At the DFT-r2SCAN level, monoclinic Ca2HfZrSbP3 (No. 6) (remark: without LO-TO splitting) shows a highest zone-center phonon frequency of 315 cm⁻¹.
According to DFT-HSE06, tetragonal yttrium orthoniobate has a density of 5.526 g/cm³, a mean distance to the nearest neighbour of 1.941 Å, a lattice constant a of 5.187 Å, a lattice constant c of 10.98 Å and a mean distance from the Y site to its 8 nearest neighbours of 2.356 Å. As measured, it has a density of 5.7 g/cm³ (fergusonite, tetragonal, natural mineral) and a = 5.16, c = 10.89 Å (fergusonite-(Y), scheelite type).
At the DFT-HSE06 level, orthorhombic Ba2ZnP2 (No. 72) shows a formation energy of -1.0 eV per atom.
According to DFT-HSE06, rhombohedral manganese(II) metasilicate (MnSiO3) (No. 148) (+0.8% (0001) biaxial strain) has a lattice constant a of 4.818 Å, a lattice constant c of 14.26 Å, a density of 4.554 g/cm³, a mean distance to the nearest neighbour of 1.838 Å, a shortest distance from O to its first shell of neighbours of 1.780 Å and a longest distance from O to its first shell of neighbours of 2.068 Å. When unstrained MnSiO3 (rhodonite, P-1) is measured, the density is 3.726 g/cm³.
At the SevenNet-l3i5 (machine-learned potential) level, hexagonal Pd2Ge (P-62m) (remark: without LO-TO splitting) shows a highest zone-center phonon frequency of 212 cm⁻¹.
At the MS-B86bl level, monoclinic Zr2NbTiSi4 (No. 6) shows a volume of 16 Å³ per atom.
At the DFT-HSE06 level, rhombohedral KNa2BiBr6 (No. 146) (+0.8% (0001) biaxial strain) shows a lattice constant a of 7.687 Å, a lattice constant c of 20.51 Å, a density of 3.672 g/cm³, a mean distance to the nearest neighbour of 2.935 Å, a shortest distance from Bi to its first shell of neighbours of 2.845 Å and a longest distance from Bi to its first shell of neighbours of 2.920 Å.
According to PET-OMat-S (machine-learned potential), orthorhombic Ru2AgCu3 (No. 38) has a bulk modulus of 167 GPa.
At the DD-RSH-CAM level, monoclinic POFCl2 (No. 14) (pressure: 2 GPa) shows a computed smallest direct gap of 9.844 eV.
At the DFT-HSE06 level, orthorhombic diindium trioxide (In2O3) (No. 60) shows a computed band gap of 2.5 eV. When In2O3 (Ia-3) is measured, the band gap is 2.72 eV (single crystal, indirect, optical absorption).
At the DFT-HSE06 level, rhombohedral BaIn2PbO6 (No. 148) shows a density of 6.404 g/cm³, a mean distance to the nearest neighbour of 2.201 Å, a lattice constant a of 5.637 Å, a lattice constant c of 18.94 Å and a mean distance from the In site to its 3 nearest neighbours of 2.137 Å.
According to DFT-PBEsol, tetragonal Cd2GeSiN4 (No. 82) has an elastic constant C13 of 145.1 GPa, an elastic constant C33 of 206.5 GPa, an elastic constant C44 of 115.7 GPa, a Poisson's ratio (Hill average) of 0.300, a longitudinal speed of sound in a polycrystal of 6.608 km/s and a transverse speed of sound in a polycrystal of 3.534 km/s.